PBE+D3(BJ) predicts that Bi3SbTe6 (space group #6) has an average volume per atom of 33.1 Å³ per atom.